Computed values

- TiMoAl2 [Imm2], (100) surface, 12.2 Å film: DFT (r2SCAN) surface energy 2.18 J/m²
- Si [P21/m, #11], (010) face, d_slab = 3.8 Å, hydrogen termination: DFT (r2SCAN) ionization potential 5.78 eV
- Li2NbVSe4 [P-6m2], Na substituting for Li, 1 in 8: DFT (r2SCAN) substitution energy 0.42 eV
- Fe10Si [C2/m]: hybrid DFT (HSE06) (remark: doubtful: it includes the strain energy of another functional's geometry) formation energy -0.07 eV per atom
- MgPd2 [Pnma]: PET-OMAD-S (machine-learned potential) volume 15.1 Å³ per atom
- CoIrGe2 [Fm-3m, #225], (110) face, slab thickness = 6.3 Å: DFT (r2SCAN) density of states within about 0.2 eV of the Fermi level 0.548 states/eV per atom, spin polarisation near the Fermi level -4.86 %, largest spin moment on one atom 1.544 μB
- Cu4ScInAl2Se8 [Amm2]: hybrid DFT (HSE06) calculated band gap 1.50 eV
- orthorhombic MgSiN2 [Pna21], Re substituting for Mg, 12.5% Re: hybrid DFT (HSE06) (remark: doubtful: differences from other cells or methods may come from unequal k-meshes, smearings or other settings) largest spin moment on one atom 0.469 μB